| Formula | Case | Method | Remark | Result |
|---|---|---|---|---|
| gaseous Te(NH2)(NHtBu) | name: amido(tert-butylamido)tellurium | r2SCAN-D4//ωB97X-D3(BJ) | not checked against measurements; the ion is at best metastable | adiabatic IE 7.00 eV |
| isolated Co atom adsorbed on Ir(111) covered by two pseudomorphic Cu overlayers | - | r2SCAN+rVV10 | the added element's arrangement is assumed | ΔE_ex (exchange with a surface atom) -0.232 eV |